Simulation summary

In₂GaF₅ (I4mm, no. 107) / r²SCAN+rVV10 / vacuum level difference between the two sides of the monolayer: 2.60 eV / monolayer thickness excluding van der Waals radii: 3.81 Å / strain ε of the layer when freed from the bulk: -4.7 % / interlayer distance in the bulk crystal: 4.42 Å / closest interlayer contact distance: 3.00 Å
SbAs (R3̄m, no. 166) / r²SCAN+rVV10 / vacuum level difference between the two sides of the monolayer: 0.37 eV / monolayer thickness excluding van der Waals radii: 1.49 Å / strain ε of the layer when freed from the bulk: -5.9 % / interlayer distance in the bulk crystal: 3.67 Å / closest interlayer contact distance: 3.17 Å